{"compound": "amorphous Ge49Se51", "method": "r2SCAN with HSE06's shift", "remark": "a learned potential made the glass; this method failed a lab check: Tauc gap, between like materials", "calculated Eg (Tauc) [eV]": 0.900}
{"compound": "amorphous As35Ge19S46", "method": "DFT-HSE06", "remark": "a learned potential made the glass", "calculated band gap Eg excluding band-tail states [eV]": 2.44}